Simulation summary

Compound, Symmetry, Case, Method, Computed widest gap near the Fermi level [eV], Computed gap between filled and empty levels [eV]
Mg1 Mo1 N2, P63/mmc, "W replacing Mo (W_Mo), 1 out of 8", HSE06 hybrid DFT, 1.214, 1.214